Computed values

| compound | symmetry | functional | shear modulus [GPa] | Young's modulus [GPa] |
|---|---|---|---|---|
| antiperovskite La3InO | Pm-3m | r²SCAN+rVV10 | 42 | 105 |
| Na2LiCl3 | #164 | r2SCAN meta-GGA | 17 | 44 |
| Ti3Co2Ga3 | #115 | r2SCAN meta-GGA | 70 | 179 |
| Hf2ZrC3 | #164 | r2SCAN meta-GGA | 187 | 445 |